When hexagonal SnSi3 (space group P-6m2, hexagonal) (+0.5% axial strain in the [0001] direction) is calculated with r2SCAN, the mean transverse strain is -0.084 %.
When In2SSe2 (space group Cc) is calculated with LDA, the hole mass (harmonic mean over directions) is 0.419 m_e.
We ran HSE12s on tetragonal PdSi (space group P4/nmm, tetragonal) and found that its calculated band gap is 0.00 eV. Experimentally, PdSi (B31, Pnma) has a band gap of 0 eV (a metal, no gap).
When LuMo5 (space group P4/mmm) (+1% uniaxial strain along [100]) is calculated with HSE06 (remark: without LO-TO splitting), the top optical phonon is 277 cm⁻¹.
We ran PBEsol on cubic ZrP (remark: doubtful: two programs disagree under PBEsol) and found that its resistivity at 300 K is 23.1 μΩ cm.
We ran r2SCAN on CdSe (space group Fm-3m) (+2.4% biaxial strain in the (110) plane, other dimensions held) and found that its calculated band gap is 0.00 eV. When unstrained CdSe (phase not stated) is measured, the band gap is 1.83 eV (4.2 K).
We ran TM on cubic CaBr2 (space group Fm-3m, cubic) and found that its calculated band gap is 3.83 eV.
When orthorhombic IrPSe (space group Pmn21, orthorhombic) is calculated with PBEsol (remark: without LO-TO splitting), the top optical phonon is 463 cm⁻¹.
We ran HSE06 on monoclinic BaSiSe3 (space group C2/m, monoclinic) and found that its energy of formation is -1.28 eV per atom.
We ran HSE06+D3 on monoclinic InSbS4 (space group P2/m, monoclinic) (-1% axial strain in the [010] direction) (remark: without LO-TO splitting) and found that its top optical phonon is 362 cm⁻¹.
We ran PET-OMAD-S (machine-learned potential) on In5P4Sb (space group Imm2) (remark: without LO-TO splitting) and found that its top optical phonon is 327 cm⁻¹.
When hexagonal Na2AgInSe2 (space group P-6m2, hexagonal) is calculated with HSE06 (remark: without LO-TO splitting), the top optical phonon is 178 cm⁻¹.